Computed values

the study of adsorption in HSE06 (starting from r2SCAN's structures) run on TiGeTe (P4/nmm), (001)-oriented surface finished: ΔE_Cl* (HSE06) = 0.66 eV
the study of adsorption in HSE06 (starting from r2SCAN's structures) run on Ni3CoTe8 (R-3m), (01-12) surface finished: ΔE_Cl* (HSE06) = -0.19 eV
the study of adsorption in HSE06 (starting from r2SCAN's structures) run on Ti5Ag4 (I4/mmm), (001)-oriented surface (remark: on one of two sides that nearly tie) finished: ΔE_Cl* (HSE06) = -1.15 eV
the study of adsorption in HSE06 (starting from r2SCAN's structures) run on Sc2Ga2Al5 (P4/mmm), (001) surface finished: ΔE_Cl* (HSE06) = -0.98 eV